Computed values

GGA-PBEsol run on Hf₃TiS₄Se₄, yttrium-on-hafnium substitution (site 2 of 3) in a sheet, 1 in 9 finished: calculated maximum bandgap in the neighbourhood of the Fermi energy = 0.243 eV, calculated energy of the lowest unoccupied state relative to the highest occupied state = 0.000 eV
DD-PBE0 run on NaFeS₂O₈ in C2/m, neutral iron on the sulfur site, 36-atom cell (remark: not the ground state) finished: calculated maximum bandgap in the neighbourhood of the Fermi energy = 3.696 eV, calculated energy of the lowest unoccupied state relative to the highest occupied state = 3.696 eV, M_tot per cell = 17 μB, largest atomic spin magnetic moment = 4.201 μB